Simulation summary

Ga9Pd2Dy3 (Immm) by DFT (r2SCAN) => Dy 5d partial density of states at the Fermi level per eV per Dy atom 0.31, Pd 4d partial density of states at the Fermi level per eV per Pd atom 0.13, Ga 4s partial density of states at the Fermi level per eV per Ga atom 0.032, Ga 4p partial density of states at the Fermi level per eV per Ga atom 0.092
C5H7N3O2 (P-1) by r2SCAN+rVV10 => E above hull 281 meV per atom, atomization energy per atom 4.64 eV/atom, density 1.59 g/cm³
ZnGeAs2 (P-4m2) by DFT (r2SCAN) => principal component of the electric field gradient at the zinc site -0.79 ×10²¹ V/m², EFG asymmetry (Zn) 0.00, modulus of the zinc nuclear quadrupole coupling e²Qq/h 2.34 MHz, frequency of the uppermost Zn NQR line 0.703 MHz, principal component of the electric field gradient at the germanium site 0.00 ×10²¹ V/m², principal component of the electric field gradient at the arsenic site -21.5 ×10²¹ V/m²
Ru5WTa6 (Immm) by DFT (r2SCAN) => plasma energy 4.01 eV, rms band velocity at the Fermi level 3.43 ×10⁵ m/s, product of resistivity and mean free path 11.5 ×10⁻¹⁶ Ω m², ω_p,min 3.52 eV, plasma frequency along the direction where it is highest 4.51 eV, resistivity–mean free path product along the best axis 8.86 ×10⁻¹⁶ Ω m²
LaMgSn6 (P4/mmm) by DFT (r2SCAN) => unscreened free-electron (Drude) plasma energy 5.49 eV, smallest principal Drude plasma energy ħω_p 4.88 eV, lowest bulk plasmon energy 13.11 eV, plasmonic figure of merit −ε′/ε″ at 633 nm 0.69, fraction of incident sunlight absorbed by an opaque specimen 25 %, fraction of daylight transmitted by a 10-nm-thick film 15 %
PaScMg2N4 (P2/m) by DFT (r2SCAN) => valence-band separation E_v1 − E_v2 0.09 eV
FrSeF6 (R-3m) by r2SCAN shifted to the HSE06 gap => calculated offset of the absorption onset above the band gap 0.14 eV, absorption threshold for vertical transitions at α = 10 μm⁻¹ 1.92 eV, direct absorption coefficient at 589 nm 0.00 per μm, maximum theoretical PV efficiency for a 0.5-micrometer-thick absorber (direct absorption only) 3.0 %
PtIrRuNi (P4mm) by DFT (r2SCAN) => optical reflectivity R at 450 nm 72 %, optical reflectivity R at 550 nm 76 %, optical reflectivity R at 633 nm 77 %, optical reflectivity R at 650 nm 77 %
Mg4AgIn2 (Cmmm) by DFT (r2SCAN) => C44 26.2 GPa, C55 24.3 GPa, C66 32.9 GPa
Cs3HBr2 (P-3m1) by hybrid DFT (HSE06) => calculated min. direct gap 4.30 eV, calculated band gap including spin-orbit coupling 4.08 eV
GaIn3Ba3 (C2/m) by DFT (r2SCAN) => formation enthalpy -0.56 eV/atom
GaCuNb4C2 (P-6m2) by DFT (r2SCAN) => plasma energy 2.87 eV, rms band velocity at the Fermi level 3.20 ×10⁵ m/s, product of resistivity and mean free path 21.3 ×10⁻¹⁶ Ω m², ω_p,min 1.97 eV, plasma frequency along the direction where it is highest 3.23 eV, resistivity–mean free path product along the best axis 16.6 ×10⁻¹⁶ Ω m²